First-principles data

Crystal; Symmetry; Functional; TDDFT absorption depth at 30.4 nm [nm]; TDDFT absorption depth at 58.4 nm [nm]; Reflectance at a wavelength of 30.4 nm from time-dependent density functional theory [%]; Reflectance at a wavelength of 58.4 nm from time-dependent density functional theory [%]; Absorption length ratio L_abs(30.4 nm)/L_abs(58.4 nm)
rhombohedral LiAsCl6; R-3; DFT-LDA; 263.2; 10.1; 0.32; 11.9; 26.2